[PBEsol+DMFT] TiCrAlC [P-6m2], (11-20) surface, 5.8 Å film: maximum long-time d-shell magnetic moment in the paramagnetic phase = 0.814 Bohr magnetons, maximum short-time (τ = 0) d-shell moment = 2.171 Bohr magnetons, m*/m_band = 1.406